Computed values

compound, space group, theory, phonon-limited electron MFP at 300 K [nm], phonon-limited electrical resistivity at 300 K [micro-ohm cm]
D023 MnPd3, I4/mmm, "phonons alone in PBEsol, with the spins held in order, at 300 K", 11.5, 16.81
BCo2Fe, Pnma, "phonons alone in PBEsol, with the spins held in order, at 300 K", 7.5, 29.67
Fe2IrSi, F-43m, "phonons alone in PBEsol, with the spins held in order, at 300 K", 12.5, 14.35
AlFeZr, Amm2, "phonons alone in PBEsol, with the spins held in order, at 300 K", 1.7, 136.03
B4Mn3W, Pm, "phonons alone in PBEsol, with the spins held in order, at 300 K", 4.1, 31.73
Mn2Ga3, P4/m, "phonons alone in PBEsol, with the spins held in order, at 300 K", 2.1, 132.05
AlGd2Ru3, P63/mmc, "phonons alone in PBEsol, with the spins held in order, at 300 K", 1.5, 117.97
Fe3Sc2Si, P63/mmc, "phonons alone in PBEsol, with the spins held in order, at 300 K", 5.4, 66.49